First-principles data

AuPdHf4 in P4/mmm was studied in DFT-r2SCAN, where its D_calc equals 14.23 g/cc, its cohesive energy of the solid equals 5.98 eV atom⁻¹ and its DOS at EF equals 0.626 per eV per atom.
Within derived from HSE06, and from the study of self-trapping (r2SCAN, with the carrier's self-interaction removed), TaBa3NaO6 in R-3c is found to have a theoretical Eg − STH level depth of 3.01 eV.
AlY2H2(101) surface in I4/mmm was studied in DFT-r2SCAN, where its vacuum work function equals 3.45 eV.
Within DFT-HSE06, Si2Te in Cmcm (remark: without spin-orbit coupling) is found to have a theoretical E_gap of 0.00 eV.
Within DFT-r2SCAN, Hg2NiTeO6 in R-3 is found to have a magnetization M of 0.00 Bohr magnetons per atom.
ScMo in Pm-3m was studied in DFT-r2SCAN, where its atomic volume equals 18.8 Å^3/atom.
Ag17Pt9As(10-11) surface in R3m was studied in DFT-PBEsol, where its specific surface energy equals 1.19 J/m².
TiSBr in Pmmn was studied in r2SCAN+rVV10, where its sliding energy barrier equals 6.09 meV/Å^2 and its interlayer sliding barrier (at the harder gap if there are two) equals 6.09 meV/Å^2.
PbZrO4 in Pnc2 was studied in DFT-r2SCAN, where its atomic volume equals 13.0 Å^3/atom.
Sc6BiS4 in Cmcm was studied in DFT-r2SCAN, where its magnetization M equals 0.00 Bohr magnetons per atom.
Within r2SCAN+rVV10, Ba7YO8 in Fm-3m is found to have a bulk modulus of 88 GPa.
Within DFT-r2SCAN, the (111) surface of Sc2Zn2In in P4/mbm is found to have a specific surface energy of 1.41 J/m².